crystal & system & method & remark & reactive adsorption energy from the gas (negative if exothermic) [eV] \\
\hline
B2H6 adsorbed on fluorinated wurtzite ZnO(10-10), with 11.9 F per nm² & coverage 0.75 per nm², reacted: 1 of its B on 1 O, 1 of its H on 1 Zn, rearranged, and in the adsorbate 1 B-H bond opened, and in the surface 1 Zn-O bond opened and 1 Zn-O bond formed & rev-vdW-DF2//r²SCAN+rVV10 & not checked against measurements; the surface is metastable, as it has a lower form; other products may be lower & -0.20 \\